First-principles data

mBEEF gives the WTiSiC3 (11-20) surface (P3m1) (d_slab = 9.5 Å) (remark: doubtful: it includes the strain energy of another functional's geometry) a surface energy γ of 1.79 J/m^2.

HSE predicts that the (110) surface of K2Pd2CoS4 (Fmmm) (5.3 Å film) (remark: doubtful: it includes the strain energy of another functional's geometry) has a surface energy γ of 0.61 J/m^2.